Calculated properties

With r2SCAN meta-GGA, we obtain for Sr2ZnF6 in P21/c, monoclinic an energy separation ΔE to the next valence band of 0.00 eV.
Calculations on Hf4InAsN2 in P-6m2, hexagonal with r2SCAN meta-GGA yield an interband part of Im ε(ω) at a photon energy of 0.5 eV of 49, an interband part of Im ε(ω) at a photon energy of 0.75 eV of 40, an interband part of Im ε(ω) at a photon energy of 1 eV of 35, an interband part of Im ε(ω) at a photon energy of 1.25 eV of 30, an interband part of Im ε(ω) at a photon energy of 1.5 eV of 28 and an interband part of Im ε(ω) at a photon energy of 2 eV of 20.
With r2SCAN shifted to the HSE06 gap, we obtain for Pd3V2S8 in Pbam, orthorhombic a computed absorption onset energy minus bandgap of 0.11 eV, an E_onset (direct absorption, α = 10/μm) of 1.26 eV, a linear absorption coefficient (direct transitions, 589 nm) of 28 per μm and a theoretical maximum power conversion efficiency of a 0.5 μm thick solar cell from direct absorption of 29.1 %.
With r2SCAN+rVV10 shifted to the HSE06 gap, we obtain for K2NbBrCl6 in P1, triclinic a principal refractive index at 589 nm (axis inclined 14° to c) of 1.57, a real part of the refractive index at 589 nm with the electric field 8° off the a axis of 1.79 and a refractive index at 589 nm nearly normal to the ac plane of 1.89.